Simulation summary

AsO(OH)⁻ formation by electron attachment to gas-phase AsO₂(OH) with loss of a neutral oxygen atom was studied in CCSD(T)//ωB97X-D3(BJ) (remark: not checked against measurements), where its thermodynamic energy threshold E_thr at 0 K equals 2.10 eV.
the gas-phase dissociative ionization e⁻ + TeOCl → TeCl + O⁺ + 2 e⁻ was studied in ωB97M-V//ωB97X-D3(BJ) (remark: not checked against measurements), where its thermodynamic energy threshold E_thr at 0 K equals 17.25 eV.
Within r2SCAN-D4//ωB97X-D3(BJ), the gas-phase dissociative electron attachment e⁻ + EtCOMe → CH3C(O)CH2⁻ + CH3 (parent molecule: 2-butanone) (remark: not checked against measurements) is found to have a thermodynamic energy threshold E_thr at 0 K of 1.62 eV.
Within PBE0-D3(BJ)//ωB97X-D3(BJ), the electron-induced heterolytic cleavage WH₅ → WH₄⁺ + H⁻ in the gas phase (remark: not checked against measurements) is found to have a thermodynamic energy threshold E_thr at 0 K of 10.63 eV.
Within ωB97M-V//ωB97X-D3(BJ), the gas-phase dissociative electron attachment e⁻ + ZrCl3(NSi2H6) → ZrCl2(NSi2H6) + Cl⁻ (remark: not checked against measurements) is found to have a thermodynamic energy threshold E_thr at 0 K of 1.39 eV.
the gas-phase dissociative ionization e⁻ + AlF(NH2) → Al(NH2) + F⁺ + 2 e⁻ was studied in B2GP-PLYP-D3(BJ)//ωB97X-D3(BJ) (remark: not checked against measurements), where its thermodynamic energy threshold E_thr at 0 K equals 22.31 eV.
Within B2GP-PLYP-D3(BJ)//ωB97X-D3(BJ), the gas-phase dissociative ionization e⁻ + HfMe(NMe2) → HfMe + NMe2⁺ + 2 e⁻ (remark: not checked against measurements; the spin-orbit correction may lower a closed shell slightly too much; a ground state's spin is unsure; the ion is taken intact, though it has a lower isomer) is found to have a thermodynamic energy threshold E_thr at 0 K of 12.93 eV.
Within r2SCAN-D4//ωB97X-D3(BJ), the gas-phase ion-pair formation e⁻ + Ni(CO)3(PMe3) → Ni(CO)3⁻ + PMe3⁺ + e⁻ (remark: not checked against measurements; the double hybrid and the other functionals disagree) is found to have a thermodynamic energy threshold E_thr at 0 K of 7.69 eV.